r²SCAN+D4 run on ordered LuCuSe₁.₅S₀.₅ in P2₁/m finished: density-of-states mass of the electrons = 1.76 mₑ, electrons' least distance to the next band, among the states near their edge = 0.05 eV, electron mass in the lightest direction = 0.25 mₑ, electron mass in the heaviest direction = 5.67 mₑ, electrons' distance to the next band at their edge = 0.28 eV, density-of-states mass of the holes = 0.72 mₑ
r²SCAN+rVV10 run on Th₃Pt₄Sb₄ in I4̄2m finished: net moment = 0.00 μB per atom
DFT-PBEsol run on ThBeGe in P6₃/mmc finished: phonon-limited resistivity at 300 K along the best direction = 10.75 μΩ cm, ratio of the highest to the lowest resistivity by direction = 1.34, phonon-limited resistivity at 77 K by Ziman's formula = 1.54 μΩ cm, rise of the phonon-limited resistivity with temperature at 300 K = 0.393 % per K, Drude lifetime of the electrons at 300 K = 44.7 fs, plasma energy in PBEsol = 3.05 eV
Boltzmann equation in PET-MAD, on a structure that the potential relaxed and DFT didn't run on Cs₂AgP in Cmcm, temperature: 300 finished: mean lattice thermal conductivity at 300 K by the Boltzmann equation in a learned potential = 0.79 W/(m K), lattice thermal conductivity in its best direction at 300 K by the Boltzmann equation in a learned potential = 1.00 W/(m K), lattice thermal conductivity in its worst direction at 300 K by the Boltzmann equation in a learned potential = 0.68 W/(m K), ratio of the best direction's lattice thermal conductivity to the worst's at 300 K by the Boltzmann equation in a learned potential = 1.47, mean lattice thermal conductivity with one isotope of each element at 300 K by the Boltzmann equation in a learned potential = 0.79 W/(m K), mean width of the phonons, as a share of their frequency, at 300 K by the Boltzmann equation in a learned potential = 3.9 %